DFT results

## amorphous Ga-Zn-O with Ga:Zn = 1:1, O atom (bonded to 2 Ga and 1 Zn; 3.61 Å from the defect) at an O vacancy with one H 2.5 Å away (charge -1; as H on metal; the missing O was bonded to 1 Ga and 2 Zn; the metals nearest to the vacant site are Ga at 1.6 Å, Zn at 1.7 Å, Zn at 2.2 Å, Ga at 2.9 Å and Ga at 3.3 Å)
LAK on r2SCAN geometries results
remark: such values missed their lab check; a learned potential made the glass; metals trap two of the electrons
quadrupole coupling C_Q of ¹⁷O: -3.59 MHz

## amorphous In-Ga-Zn oxide (In:Ga:Zn = 2:1:3), O atom (bonded to 2 In and 2 Zn at 1.98 to 2.21 Å), defect-free, quenched sample 6
r2SCAN with semicore states results
remark: such values missed their lab check; a learned potential made the glass
quadrupole coupling C_Q of ¹⁷O: 1.20 MHz

## amorphous In-Ga oxide (In:Ga = 1:2), O atom (bonded to 4 Ga; 3.88 Å from the defect) at interstitial H (charge -1; as H on metal; nearest metals Ga at 1.7 Å, Ga at 1.9 Å, In at 3.3 Å, Ga at 3.4 Å and Ga at 3.4 Å)
r2SCAN results
remark: such values missed their lab check; a learned potential made the glass; usually not the lowest form at this charge
quadrupole coupling C_Q of ¹⁷O: 2.87 MHz
field-gradient asymmetry η: 0.74

## non-crystalline Ga2O3, O atom (bonded to 3 Ga; 3.83 Å from the defect) at an O vacancy (charge 0; the missing O was bonded to 3 Ga; nearest metals Ga at 1.4 Å, Ga at 1.7 Å, Ga at 2.5 Å, Ga at 3.3 Å and Ga at 3.4 Å)
r2SCAN results
remark: such values missed their lab check; a learned potential made the glass
quadrupole coupling C_Q of ¹⁷O: 4.65 MHz
field-gradient asymmetry η: 0.44

## non-crystalline In2O3, O atom (bonded to 3 In; 2.93 Å from the defect) at an O vacancy holding one H (charge +1; as H on metal; the missing O was bonded to 3 In; nearest metals In at 2.1 Å, In at 2.2 Å, In at 2.3 Å, In at 3.1 Å and In at 3.2 Å)
HSE06 on r2SCAN geometries results
remark: such values missed their lab check; a learned potential made the glass
quadrupole coupling C_Q of ¹⁷O: 5.78 MHz

## amorphous 1:4:1 indium-gallium-zinc oxide, O atom (bonded to 2 Ga and 1 Zn at 1.82 to 2.00 Å), defect-free, quenched sample 5
r2SCAN with semicore states results
remark: such values missed their lab check; a learned potential made the glass
quadrupole coupling C_Q of ¹⁷O: 5.84 MHz

## amorphous In-Ga-O with In:Ga = 1:5, O atom (bonded to 4 Ga; 2.75 Å from the defect) at an O vacancy (charge +2; the missing O was bonded to 1 In and 2 Ga; nearest metals Ga at 2.2 Å, In at 2.3 Å, Ga at 2.7 Å, Ga at 2.9 Å and Ga at 3.3 Å)
r2SCAN results
remark: such values missed their lab check; a learned potential made the glass
quadrupole coupling C_Q of ¹⁷O: -4.01 MHz
field-gradient asymmetry η: 0.32

## amorphous Ga-Zn oxide (Ga:Zn = 2:1), O atom (neighbours Ga at 1.81 Å (which has 4 O), Ga at 1.92 Å (4 O), Zn at 2.05 Å (3 O); 2.45 Å from the defect) at interstitial H (charge -1; as H on metal; nearest metals Zn at 1.6 Å, Ga at 1.9 Å, Ga at 2.9 Å, Ga at 2.9 Å and Ga at 3.0 Å)
LAK on r2SCAN geometries results
remark: such values missed their lab check; a learned potential made the glass; usually not the lowest form at this charge
quadrupole coupling C_Q of ¹⁷O: -3.82 MHz
field-gradient asymmetry η: 0.84

## amorphous In-Zn-O with In:Zn = 1:3, O atom (bonded to 3 In and 1 Zn; 2.74 Å from the defect) at an O vacancy (charge +2; the missing O was bonded to 1 In and 3 Zn; nearest metals Zn at 2.3 Å, In at 2.3 Å, Zn at 2.6 Å, Zn at 2.7 Å and Zn at 2.7 Å)
r2SCAN results
remark: such values missed their lab check; a learned potential made the glass
quadrupole coupling C_Q of ¹⁷O: 1.83 MHz
field-gradient asymmetry η: 0.37

## amorphous 2:3:1 indium-gallium-zinc oxide, O atom (bonded to 3 In and 1 Ga; to 2 In and 1 Ga without the defect; 3.54 Å from the defect) at an O vacancy (charge +2; the missing O was bonded to 2 In, 1 Ga and 1 Zn; nearest metals In at 2.3 Å, In at 2.6 Å, Zn at 2.7 Å, Ga at 2.7 Å and In at 3.4 Å)
HSE06 on r2SCAN geometries results
remark: such values missed their lab check; a learned potential made the glass
quadrupole coupling C_Q of ¹⁷O: 3.11 MHz

## amorphous In-Zn oxide (In:Zn = 1:5), O atom (bonded to 1 In and 3 Zn; 3.89 Å from the defect) at interstitial H (charge -1; as H on metal; nearest metals Zn at 1.7 Å, Zn at 1.7 Å, Zn at 2.9 Å, Zn at 3.1 Å and Zn at 3.2 Å)
r2SCAN results
remark: such values missed their lab check; a learned potential made the glass; usually not the lowest form at this charge
quadrupole coupling C_Q of ¹⁷O: 2.41 MHz
field-gradient asymmetry η: 0.72

## amorphous Ga-Zn-O with Ga:Zn = 1:5, O atom (bonded to 4 Zn at 1.95 to 2.01 Å), defect-free, quenched sample 6
LAK on r2SCAN geometries results
remark: such values missed their lab check; a learned potential made the glass
quadrupole coupling C_Q of ¹⁷O: 2.06 MHz

## amorphous In-Zn-O with In:Zn = 2:1, O atom (bonded to 3 In and 1 Zn at 1.93 to 2.31 Å), defect-free, quenched sample 8
LAK on r2SCAN geometries results
remark: such values missed their lab check; a learned potential made the glass
quadrupole coupling C_Q of ¹⁷O: -1.44 MHz

## amorphous In-Zn-O with In:Zn = 5:1, O atom (bonded to 4 In; 3.86 Å from the defect) at interstitial H (charge -1; as a hydroxyl; nearest metals Zn at 2.2 Å, In at 2.4 Å, In at 2.5 Å, In at 2.7 Å and In at 3.1 Å)
r2SCAN results
remark: such values missed their lab check; a learned potential made the glass; the structure isn't a minimum in HSE06; it may ionize in a larger cell; metals trap two of the electrons, and in HSE06 such forms are almost never as stable as charge +1; includes a lasting rearrangement of the glass; the sign means little, as η is near 1
quadrupole coupling C_Q of ¹⁷O: 1.47 MHz
field-gradient asymmetry η: 0.99

## amorphous In-Ga-O with In:Ga = 2:1, O atom (bonded to 1 In and 2 Ga; 2.95 Å from the defect) at interstitial H (charge +1; as a hydroxyl; nearest metals Ga at 2.2 Å, Ga at 2.5 Å, In at 2.7 Å, In at 2.8 Å and Ga at 2.8 Å)
HSE06 on r2SCAN geometries results
remark: such values missed their lab check; a learned potential made the glass
quadrupole coupling C_Q of ¹⁷O: 6.45 MHz

## underdense amorphous InGaZnO4 of density 5.24 g/cm³, O atom (bonded to 2 In and 1 Zn; 3.61 Å from the defect) at an O vacancy with one H 2.8 Å away (charge -1; as H on metal; the missing O was bonded to 2 Ga and 2 Zn; the metals nearest to the vacant site are Ga at 1.5 Å, Ga at 1.6 Å, Zn at 2.5 Å, Zn at 2.8 Å and Ga at 3.6 Å)
LAK on r2SCAN geometries results
remark: such values missed their lab check; a learned potential made the glass; metals trap two of the electrons, and in HSE06 such forms are almost never as stable as charge +1
quadrupole coupling C_Q of ¹⁷O: 2.78 MHz